monoclinic (P21/c) HfO2 with Ca on 3.12% of the cation sites and compensating vacancies on 1.56% of the O sites, clamped to the polar phase's (111) plane at +2% biaxial strain, in its own lowest orientation, one quasi-random Hf31CaO63 cell | r2SCAN+rVV10 | effective coordination number around Ca: 5.9 | average length of bonds to Ca: 2.274 Å | effective coordination number around Hf: 6.6 | average length of bonds to Hf: 2.121 Å | effective coordination number around O: 3.4 | average length of bonds to O: 2.121 Å
polar orthorhombic (Pca21) Hf0.5Zr0.5O2 with Ca on 3.12% of the cation sites and compensating vacancies on 1.56% of the O sites, (001) film, +3% biaxial strain, one Zr16Hf15CaO63 SQS | r2SCAN+rVV10 | effective coordination number around Ca: 5.9 | average length of bonds to Ca: 2.332 Å | effective coordination number around Hf: 6.4 | average length of bonds to Hf: 2.138 Å | effective coordination number around Zr: 6.4 | average length of bonds to Zr: 2.155 Å
t-phase Hf0.5Zr0.5O2 (P42/nmc) with 6.25% Ca (cation-site basis) and 3.12% compensating O vacancies (O-site basis), epitaxially strained to the (111) plane of the polar phase at +2% biaxial strain, in its own lowest-energy orientation, single Hf15Zr15Ca2O62 SQS | r2SCAN+rVV10 (remark: the tetragonal cell is distorted, and is tetragonal only on average) | effective coordination number around Ca: 6.7 | average length of bonds to Ca: 2.374 Å | effective coordination number around Hf: 6.5 | average length of bonds to Hf: 2.129 Å | effective coordination number around Zr: 6.7 | average length of bonds to Zr: 2.158 Å